When a surface Ir atom (bonded to 9 Ir, and to I and Hf of the adsorbate; 1.2 Å below the adsorbate-free surface's top heavy atom) beside reacted HfI4 (split into HfI3 (on Ir and O) and I (on Ir)) on Ir(111), with a quarter layer of O in fcc hollows (2×2) (coverage 0.98 per nm²) is calculated with r2SCAN+rVV10 (remark: other products may be lower), the shortest Ir–Ir bond is 2.69 Å, the Ir-Ir bond length (max) is 2.76 Å, the iridium–iodine bond distance to the adsorbate is 2.72 Å and the iridium–hafnium bond distance to the adsorbate is 3.50 Å.